DFT results

We ran RPBE on regular Si–O bond, near-interface, SiO2 on Al0.25Ga0.75N polar faces (1.6 Å into the amorphous SiO2 from interface 1, the metal face, (0001), of Al0.25Ga0.75N against SiO2, total charge 0, reaction: Si-O + H2O → Si-OH + H-O) (remark: one path at one site in one model; may include a change elsewhere in the stack; not checked against measurements) and found that its forward activation energy is 1.85 eV, its reverse barrier is 3.04 eV and its energy of reaction (final minus initial state) is -1.19 eV.